DFT results

compound & symmetry & functional & work function Φ [eV] \\
\hline
CoMn2Ge(100) surface & Imm2 & r2SCAN & 3.89 \\